| crystal | symmetry | case | functional | remark | result |
|---|---|---|---|---|---|
| tetragonal SiS2 | I-42d | +0.8% biaxial strain in the (001) plane | revPBE+D3(BJ) | doubtful: it relaxed to a cell whose proportions differ from the given one's by over 8% | strain energy 0.201 meV per atom; mean biaxial stress (tension positive) 0.200 GPa |
| SnCdSe$_2$ | P4/mmm, no. 123 | under uniaxial strain of +2.4% in the [001] direction, other dimensions fixed | MS2 | - | strain energy 4.849 meV per atom; σ (uniaxial, tension positive) 2.648 GPa |
| LaHfNO2 | Imma | - | DFT (PBEsol) | - | min. optical phonon freq. at Γ (imag. as negative) -86.99 cm⁻¹ |
| SrGa2 | P6/mmm | - | DFT (PBE) | - | DOS within ~0.2 eV of E$_F$ 0.461 states/eV per atom; average Fermi velocity 5.199 10⁵ m/s |